Simulation summary

Compound, Symmetry, Theory, Volume [Å³ per atom]
Co2Cu4K3S6, C2/m, r²SCAN, 19.4
CrTl2Cl4, I4/mmm, r²SCAN, 27.8